{"compound": "a-GaZnO (Ga:Zn = 1:1)", "system": "O atom (bonded to 2 Ga and 1 Zn; 2.78 Å from the defect) at an O vacancy (charge +2; the missing O was bonded to 2 Ga and 1 Zn; nearest metals Zn at 1.6 Å, Ga at 2.2 Å, Ga at 2.6 Å, Zn at 3.2 Å and Ga at 3.3 Å)", "method": "HSE06 on r2SCAN geometries", "remark": "such values missed their lab check; a learned potential made the glass; includes a lasting rearrangement of the glass", "C_Q(¹⁷O) [MHz]": 4.70}
{"compound": "amorphous indium gallium zinc oxide with an atomic ratio of In:Ga:Zn = 2:3:1", "system": "O atom (bonded to 1 In and 2 Ga; 3.36 Å from the defect) at an O vacancy (charge +2; the missing O was bonded to 2 In, 1 Ga and 1 Zn; nearest metals In at 2.3 Å, In at 2.6 Å, Zn at 2.7 Å, Ga at 2.7 Å and In at 3.4 Å)", "method": "LAK on r2SCAN geometries", "remark": "such values missed their lab check; a learned potential made the glass", "C_Q(¹⁷O) [MHz]": 5.45}
{"compound": "a-GaZnO (Ga:Zn = 1:2)", "system": "O atom (bonded to 2 Ga and 1 Zn at 1.86 to 1.98 Å), pristine structure from quench run 4", "method": "LAK on r2SCAN geometries", "remark": "such values missed their lab check; a learned potential made the glass", "C_Q(¹⁷O) [MHz]": 3.93}
{"compound": "a-GaZnO (Ga:Zn = 5:1)", "system": "O atom (bonded to 3 Ga at 1.85 to 2.06 Å), pristine structure from quench run 5", "method": "LAK on r2SCAN geometries", "remark": "such values missed their lab check; a learned potential made the glass", "C_Q(¹⁷O) [MHz]": 4.71}